- Ti2HfC3 [Immm, no. 71]: PBEsol heat of formation -0.9 eV atom⁻¹
- PbB2GeO6 [R-3]: r2SCAN+rVV10 heat of formation -2.2 eV atom⁻¹
- GeSiO4 [C2221]: HSE06 heat of formation -2.3 eV atom⁻¹
- YAgS2 [P-421m]: PET-MAD-S 1.6 (machine-learned potential) heat of formation -1.6 eV atom⁻¹